Calculated properties

HSE06@PBE gives a 2D slab of BiSbS3 a valence band maximum below the vacuum level of 6.30 eV.
rev-vdW-DF2 gives Ga2AlN3 (Cmcm) a m_h* (harmonic average over directions) of 0.427 mₑ.
PBE+D3(BJ) predicts that ZrHf2S6 (P-3m1) has a cell parameter a of 3.615 Å, a lattice constant c of 17.22 Å, a theoretical density of 5.457 g cm⁻³, an avg. NN distance r_NN of 2.546 Å, a shortest S–X distance (X in the first shell) of 2.544 Å and a longest S bond length in the first coordination shell of 2.551 Å.
MACE-MPA-0 (machine-learned potential) gives Ti3NbO8 (Pmm2) a minimum optical phonon frequency ω_min at the Γ point (imaginary modes negative) of 28.08 cm^-1.
LDA gives GeSi3O8 (Immm) (remark: doubtful: it includes the strain energy of another functional's geometry) an energy relative to the Cmmm ordering of 3.497 meV per atom.
AM05 gives BiGaInI (P63mc) (remark: doubtful: it includes the strain energy of another functional's geometry) a formation enthalpy of -0.07 eV atom⁻¹.
GGA-PBE gives Pb4MgSSe4 (I4mm) (+1.6% (110) biaxial strain) a m_h* (harmonic average over directions) of 0.256 mₑ, a strain energy of 4.404 meV per atom and a mean in-plane stress (negative in compression) of 1.506 GPa.
GGA-PBE gives AlFeBi2O6 (R3) a formation enthalpy of -1.63 eV atom⁻¹.
RPBE predicts that rock-salt rubidium fluoride (remark: doubtful) has a m_h* (harmonic average over directions) of 3.499 mₑ.
GGA-PBE predicts that tin carbide (SnC) (P63mc) has a V/N of 16.4 A^3/atom.
PET-OMAD-S (machine-learned potential) predicts that Ru3MoTa2Si3 (Amm2) has a V/N of 14.2 A^3/atom.
r²SCAN predicts that NiAs-type cobalt arsenide has an electronic DOS in a window of about ±0.2 eV centered on the Fermi energy of 0.592 states/eV per atom and an average v_F of 5.107 10⁵ m/s.